DFT results

When Nb2CAs MAX phase is calculated with DFT (LDA), the density of states within about 0.2 eV of the Fermi energy is 0.357 states/eV per atom. We ran DFT (LDA) on TiVO4 (#65) and found that its density of states within about 0.2 eV of the Fermi energy is 0.497 states/eV per atom, its spin polarization P close to the Fermi level is 82.82 % and its max. atomic spin moment ms is 0.860 μ_B. We ran DFT-r2SCAN on TaNb3P4 (Cmmm) and found that its density of states within about 0.2 eV of the Fermi energy is 0.701 states/eV per atom. When Ba2Si3Ge (#44) (+1.5% uniaxial strain along [010]) is calculated with DFT-PBEsol, the density of states within about 0.2 eV of the Fermi energy is 0.317 states/eV per atom, the total energy per atom referenced to zero strain is 0.939 meV atom⁻¹ and the uniaxial stress σ (positive in tension) is 0.844 GPa. When PdSi2 (#140) is calculated with DFT-PBEsol, the density of states within about 0.2 eV of the Fermi energy is 0.360 states/eV per atom, the isotropic shear modulus μ (Hill approximation) is 36.83 GPa, the E_VRH is 102.2 GPa, the elastic stiffness constant C11 is 272.8 GPa, the elastic stiffness constant C12 is 92.19 GPa and the elastic stiffness constant C13 is 102.7 GPa. Experiment gives CoFe (Pm-3m) an ordered moment of 2.8 μB (for Fe, ordered alloy, approximate, neutron diffraction and magnetization). We ran DFT-PBE on B2 CoFe (#221) and found that its density of states within about 0.2 eV of the Fermi energy is 0.724 states/eV per atom, its spin polarization P close to the Fermi level is -56.41 % and its max. atomic spin moment ms is 2.742 μ_B. We ran DFT (LDA) on Sc2Ta2Al3 (#191) (+1% biaxial strain in the (0001) plane, other dimensions held) and found that its density of states within about 0.2 eV of the Fermi energy is 0.598 states/eV per atom. When Pd2CuSn (#187) is calculated with RPBE, the density of states within about 0.2 eV of the Fermi energy is 0.407 states/eV per atom and the Fermi-surface average of vF is 6.313 10⁵ m/s. When B2 VRu (Pm-3m) (+1% biaxial strain in the (001) plane) is calculated with DFT (LDA), the density of states within about 0.2 eV of the Fermi energy is 1.524 states/eV per atom, the Fermi-surface average of vF is 3.160 10⁵ m/s, the total energy per atom referenced to zero strain is 2.545 meV atom⁻¹ and the average in-plane normal stress (+ tensile, − compressive) is 3.127 GPa. We ran SCAN on Hf2Ti3N5 (#12) (+2% biaxial strain in the (001) plane) (remark: doubtful: the average over energy may be far from the value at the Fermi level itself, and can even change the other way) and found that its density of states within about 0.2 eV of the Fermi energy is 0.405 states/eV per atom. We ran DFT-r2SCAN on MnFeNi (#156) (-1.5% uniaxial strain along [0001]) and found that its density of states within about 0.2 eV of the Fermi energy is 1.181 states/eV per atom and its Fermi-surface average of vF is 2.946 10⁵ m/s. We ran DFT-r2SCAN on TiAl (P4/nmm) (+2% uniaxial strain along [110]) and found that its density of states within about 0.2 eV of the Fermi energy is 0.877 states/eV per atom and its uniaxial stress σ (positive in tension) is 1.256 GPa.